We ran HSEsol on a neutral Se interstitial in Hg6SSe5 (space group Cm, #8) (supercell size: 24 atoms) and found that its calculated widest gap near the Fermi level is 0.291 eV and its calculated gap between filled and empty levels is 0.291 eV.

When Zn5HgSeTe5 (space group Cm, #8) is calculated with HSE, the calculated widest gap near the Fermi level is 1.439 eV and the calculated gap between filled and empty levels is 1.439 eV.

We ran GGA-PBEsol on neutral interstitial H in Mo2CSi (space group P-6m2, #187) (supercell size: 36 atoms, reference: pure elements) and found that its formation energy is 0.2 eV.

We ran DFT-LDA on a neutral In interstitial in Ga3In3As2Sb4 (space group P3m1, #156) (supercell size: 36 atoms) and found that its calculated gap between filled and empty levels is 0.000 eV.

We ran r²SCAN on the (100) facet of Pt3LaSb (space group I4mm, #107) (12.5 Å thick) and found that its mean distance to the nearest neighbour is 2.660 Å, its distance between the film's outermost nuclei is 12.09 Å and its shortest distance between two atoms is 2.532 Å.

When AuBaGe (space group P213, #198) is calculated with GGA-PBEsol, the density of states within about 0.4 eV of the Fermi level is 0.483 states/eV per atom.

When YNi4Ga2Al (space group R-3m) is calculated with HISS, the density of states within about 0.2 eV of the Fermi level is 0.331 states/eV per atom.

We ran r²SCAN+SOC on TaZnAl2 (space group P4/mmm) and found that its density of states within about 0.4 eV of the Fermi level is 0.376 states/eV per atom.

When neutral Y on the K site (site 2 of 2) in BiYK2S4 (space group P2/m, #10) (supercell size: 32 atoms, reference: pure elements) is calculated with r²SCAN, the formation energy is 1.7 eV.

We ran BLYP on a thin (100)-oriented layer of CuRuCaSi2 (thickness ≈ 8 Å, La substituted for the outermost Ca) and found that its work function is 3.1 eV.

When the (10-11) surface of Pd3S2 (space group R32) (17.5 Å film) is calculated with r²SCAN+SOC, the work function is 4.9 eV.

When a neutral Al vacancy (site 3 of 3) in ScAl2N3 (space group P-6m2) (48-atom cell) is calculated with HSE (remark: doubtful: the moment doesn't fit the electron count, so bands are partly filled on this k-mesh), the calculated widest gap near the Fermi level is 2.782 eV, the calculated gap between filled and empty levels is 0.000 eV, the net spin moment of the cell is 2.5 μB and the largest spin moment on one atom is 0.445 μB.